First-principles data

We ran r²SCAN on SrZnOSe in Pnma, orthorhombic and found that its single-crystal elastic constant C44 is 38.4 GPa, its single-crystal elastic constant C55 is 25.3 GPa and its single-crystal elastic constant C66 is 18.3 GPa.